DFT results

| Compound | Space group | System | Method | Remark | Result |
|---|---|---|---|---|---|
| Al4NiPtCu2 | Fmm2 | - | DFT-HSE06 | - | calculated band gap 0.00 eV |
| Sc2Ni6B | Fm-3m | +0.8% uniaxial strain along [110] | DFT-HSE06 | - | calculated band gap 0.00 eV |
| NiPt2Co3 | P3m1 | - | DFT-HSE06 | - | volume 13.3 Å³ per atom |
| CuAuZr4 | I422 | - | SevenNet-l3i5 (machine-learned potential) | without LO-TO splitting | top optical phonon 180 cm⁻¹ |